DFT results

## ScInN2 [P3m1], -3% biaxial strain in the (0001) plane, other dimensions held
PET-MAD-S 1.6 (machine-learned potential) results
strain energy per atom: 30.20 meV/atom
mean in-plane stress σ∥ (positive = tensile): -11.45 GPa

## rocksalt LiF, +0.5% equibiaxial strain in (111)
PBEsol results
strain energy per atom: -0.012 meV/atom
mean in-plane stress σ∥ (positive = tensile): 0.862 GPa

## L12 Ag3Mg, -1.6% equibiaxial strain in (001)
PET-OMat-S (machine-learned potential) results
strain energy per atom: 2.310 meV/atom
mean in-plane stress σ∥ (positive = tensile): -1.254 GPa

## rocksalt SrSe, shear strain of +2.25% between the [001] and [110] directions
LDA results
strain energy per atom: 1.000 meV/atom
τ_shear: 0.496 GPa